Calculations on the reaction AsH3(g) + Cl* → AsH2* + HCl(g) (exchange with a surface group; the two bonds swap partners) at a surface Si atom on Cl-passivated Si(111) (calculated in a cell of 1.15 square nanometers) with HSE06-D3(BJ)//r²SCAN+rVV10 (remark: its k-points omit Γ, so the gap may be too wide) yield a calculated thin-slab band gap including surface states before the reaction of 1.62 eV, an energy of the slab's highest occupied state with respect to vacuum prior to reaction of -6.32 eV, a vacuum-referenced LUMO level of the slab prior to the reaction of -4.70 eV, a calculated HOMO–LUMO gap of the thin slab at the TS (including surface states) of 1.64 eV, a calculated final-state band gap Eg of the thin slab (with surface states, without any gas-phase product) of 1.62 eV and a post-reaction HOMO level of the slab relative to E_vac (any gaseous by-product removed) of -6.14 eV.
Calculations on the reaction O-H* + SiH2(NHtBu)2 → O-SiH(NHtBu)2* + H2 (first ligand exchange) on OH-functionalized amorphous SiO₂ (4.1 groups/nm²) (calculated in a cell of 1.45 square nanometers) with HSE06-D3(BJ)//r²SCAN+rVV10 (remark: one patch of a glass that a learned potential made) yield a calculated thin-slab band gap including surface states before the reaction of 7.32 eV, an energy of the slab's highest occupied state with respect to vacuum prior to reaction of -9.10 eV, a vacuum-referenced LUMO level of the slab prior to the reaction of -1.78 eV, a calculated HOMO–LUMO gap of the thin slab at the TS (including surface states) of 4.94 eV, a calculated final-state band gap Eg of the thin slab (with surface states, without any gas-phase product) of 5.28 eV and a post-reaction HOMO level of the slab relative to E_vac (any gaseous by-product removed) of -6.70 eV.